{"formula": "NbTeSeI2", "sg": "P1", "case": "H_i defect", "xc": "the study of a defect (r²SCAN+rVV10, against HSE06's band edges)", "energy of formation of the defect with the Fermi energy at the gap centre, in the growth limit that favours it [eV]": 1.42}
{"formula": "Sr3GeS4", "sg": "Pmn21", "case": "P_S defect", "xc": "the study of a defect (r²SCAN, against HSE06's band edges, with one trapped carrier's self-interaction removed)", "energy of formation of the defect with the Fermi energy at the gap centre, in the growth limit that favours it [eV]": 1.41}
{"formula": "CdAl3Sb3Te", "sg": "Pmm2", "case": "interstitial H", "xc": "the study of a defect (r²SCAN, against HSE06's band edges)", "energy of formation of the defect with the Fermi energy at the gap centre, in the growth limit that favours it [eV]": 1.37}
{"formula": "ordered ScGa0.5Al0.5Te3", "sg": "P21/m", "case": "H_i defect", "xc": "the study of a defect (r²SCAN, against HSE06's band edges)", "energy of formation of the defect with the Fermi energy at the gap centre, in the growth limit that favours it [eV]": 1.57}
{"formula": "Nb2Cu2TlRb3O2Te6", "sg": "P21", "case": "Sb_Te defect", "xc": "the study of a defect (r²SCAN, against HSE06's band edges, with one trapped carrier's self-interaction removed)", "energy of formation of the defect with the Fermi energy at the gap centre, in the growth limit that favours it [eV]": 1.35}
{"formula": "Zn2SnS4 (zinc tin sulfide)", "sg": "I-4", "case": "Li_Zn defect", "xc": "the study of a defect (r²SCAN, against HSE06's band edges, with one trapped carrier's self-interaction removed)", "energy of formation of the defect with the Fermi energy at the gap centre, in the growth limit that favours it [eV]": 0.43}
{"formula": "Sr3B2N4", "sg": "Pm-3m", "case": "Na_Sr defect", "xc": "the study of a defect (r²SCAN, against HSE06's band edges, with one trapped carrier's self-interaction removed)", "energy of formation of the defect with the Fermi energy at the gap centre, in the growth limit that favours it [eV]": 1.46}
{"formula": "Ca2P2Se6", "sg": "P21/c", "case": "Si on P's site", "xc": "the study of a defect (r²SCAN, against HSE06's band edges, with one trapped carrier's self-interaction removed)", "energy of formation of the defect with the Fermi energy at the gap centre, in the growth limit that favours it [eV]": 0.04}